Calculated properties

[transition-state theory on r2SCAN+rVV10] isolated iridium adatom at an A step on Ir(111) (remark: this method missed its lab check on barriers): Γ_hop per path for step descent at 25 °C = 34000 s⁻¹, Γ_hop per path for step descent at 100 °C = 1.2e+06 s⁻¹, Γ_hop per path for step descent at 250 °C = 7.3e+07 s⁻¹, Γ_hop per path for step descent at 400 °C = 7.1e+08 s⁻¹
[PBEsol] (Mg, Ta)-codoped w-AlN with Mg on 16.7% and Ta on 8.33% of cation sites, (0001) film, biaxial strain ε = -2%, one quasi-random cation arrangement in an Al36Mg8Ta4N48 cell (remark: the same calculation in r2SCAN+rVV10 missed its lab check): ordinary component of the high-frequency dielectric tensor, E ⊥ c = 4.96, electronic dielectric constant along [0001] = 5.27
[HSE06] C dangling bond (backed by three Si, a C adatom over a second-layer C) with added H near the interface of SiO2 on the polar faces of 4H-SiC (model 2), 0.4 Å inside the amorphous SiO2 layer from interface 1, which it forms with the Si face ((0001)) of 4H-SiC (remark: one site in one model; a metastable level; a lower structure may be missing; the defect moves or rebonds away from this site; this method missed its lab check): E_t − E_v (+2/+1), 4H-SiC = 1.51 eV
[HSE06 + one-dimensional multiphonon theory] Si, As_{Si}–V_{Si}, total magnetization (μB): 1 for q = 0, 0 for q = -1 (remark: the spin is unsure; such values missed their lab check badly, and real capture can be far faster): electron capture cross-section σ_n at room temperature via direct multiphonon emission, defect charge q = 0 before capture = 4.6e-14 cm², electron capture cross-section σ_n at 150 K via direct multiphonon emission, defect charge q = 0 before capture = 3.6e-14 cm², electron capture cross-section σ_n at 450 K via direct multiphonon emission, defect charge q = 0 before capture = 5.1e-14 cm², electron capture coefficient C_n at room temperature by direct multiphonon capture, initial charge state 0 = 9.4e-07 cm³/s, local Arrhenius activation energy of the electron-capture cross-section σ_n at about 300 K, trap charge 0 before capture = 0.01 eV
[r2SCAN-D4//ωB97X-D3(BJ)] gas-phase ion-pair formation e⁻ + SiH3(dmae) → SiH2(dmae)⁺ + H⁻ + e⁻, dmae: 2-dimethylaminoethoxo (remark: not checked against measurements): thermochemical threshold at 0 K = 7.53 eV
[r2SCAN+rVV10] La/Nb co-doped tetragonal ZrO2 (P42/nmc) with 6.25% La and 6.25% Nb on the cation sites, Zr28La2Nb2O64 SQS supercell, one configuration, matched to the polar phase's (001) plane at -2% biaxial strain, own lowest-energy orientation (remark: not checked against measurements): smallest pseudocubic lattice constant = 4.995 Å, middle pseudocubic lattice parameter = 5.187 Å, largest of the three pseudocubic cell lengths = 5.239 Å
[LAK] H on O's site in a stack of amorphous HfO2 and amorphous SiO2 between TiN(001) electrodes with 1.7 more O per nm², 2.1 Å from the outer electrode plane, interface 1 (a-HfO2), nearest neighbours 2 Hf + 1 Ti, 8.6×10¹³ per cm² (remark: one site in one model): defect-induced gain in Bader electrons of the electrode = 0.49, Bader charge of the H atom = -0.68 e
[transition-state theory on HSE06-D3(BJ)//r2SCAN+rVV10 with a CCSD(T) cluster correction] α-cristobalite SiO2(101) with 4.9 Q3 silanols (single Si-OH) per nm², reaction O-H* + MoCl5 → O-MoCl4* + HCl (first ligand exchange), surface cell area 1.63 nm² (remark: r2SCAN+rVV10 missed its lab check on barriers): base-10 logarithm of the rate constant (s⁻¹) at 400 °C, with the adsorbed state as the initial state = 8.0
[HSE06+rVV10 on r2SCAN+rVV10 geometries] single Zn atom on free-standing ML 1H-WS2 with an in-plane S divacancy, both vacancies in the top face at adjacent sites (remark: the same calculation in r2SCAN+rVV10 missed its lab check): E_b at the lowest-energy site, relative to the free atom (positive = bound) = 0.83 eV, energy at the penetration transition state, referenced to the free atom = 3.29 eV, most favorable site energy, adatom on the perfect sheet as reference = -0.63 eV, energy relative to an adatom on the pristine sheet at the transition state for passing through = 3.48 eV
[B3LYP-D4/C-PCM] first intermediate in silicon nitride wet etching, modeled as aqueous Si-N hydrolysis of the SiF3-N(SiH3)2 cluster with assistance from NH3, 3 further explicit waters, etchant at 1 mol/L, associative path; at this point: adduct: length of the Si–N bond to the leaving group = 1.736 Å, interatomic distance between Si and O in the new bond = 1.721 Å, ∠(new ligand–central atom–leaving group) = 123 degrees
[r2SCAN] Al1 Ni1 (space group Pm-3m), suspended (100)-oriented film, 1.29 nm in thickness,, 9 atomic layers, Al-terminated on both sides, ordered O adlayer of 6.1 atoms/nm² on the top surface: adsorbate height h_O measured from the film's topmost atom = 1.16 Å, d_min(O_ads–Al) = 1.76 Å
[r2SCAN] amorphous In-Zn-O with In:Zn = 1:3, Zn atom (bonded to 3 O; to 4 O without the defect; 2.43 Å from the defect) at an O vacancy (charge +2; the missing O was bonded to 4 Zn; nearest metals Zn at 2.4 Å, Zn at 2.5 Å, Zn at 2.5 Å, Zn at 2.6 Å and Zn at 2.8 Å) (remark: such values missed their lab check; a learned potential made the glass): ⁶⁷Zn quadrupole coupling C_Q (eQV_zz/h) = 58.1 MHz, electric field gradient asymmetry parameter = 0.18